DFT results

Calculations on the (11-20) surface of Cd2SeTe (P3m1) (9.1 Å slab) with optB88-vdW yield an ionization energy of 5.73 eV.
With PBE, we obtain for a sheet of MoSTe (remark: doubtful) an ionization energy of 5.88 eV.
Calculations on the (110) surface of C (Fd-3m) (15.1 Å film, hydrogen-capped) with revPBE+D3(BJ) yield an ionization energy of 2.89 eV.
Calculations on the (100) surface of orthorhombic lead chloride (7.5 Å slab) with PBEsol yield an ionization energy of 5.69 eV.
With LDA, we obtain for a sheet of WSTe (Cm) (1-layer) (remark: doubtful) an ionization energy of 5.59 eV.
Calculations on the (001) surface of hexagonal lanthanum oxide (P-3m1) (18.1 Å slab) with HSE06 yield an ionization energy of 6.41 eV.
Calculations on a neutral Se-on-S antisite in a sheet of B6C3SeS2 (36-atom cell) with vdW-DF2 (remark: doubtful) yield an ionization energy of 4.96 eV.
With PBE0@PBE, we obtain for a sheet of Pt2Pd2Se4TeS3 (remark: doubtful) an ionization energy of 6.45 eV.